DFT results

* Si_Al in a-Al2O3 between ruthenium electrodes with (0001) surfaces, site coordinated to 3 O and 2 Ru, 2.4 Å from the electrode's surface plane at interface 1, 10.5×10¹³ cm⁻²: DFT (r2SCAN) (remark: one site in one model; not checked against measurements) formation energy at the electrode's Fermi level (against Si and fcc Al) 1.11 eV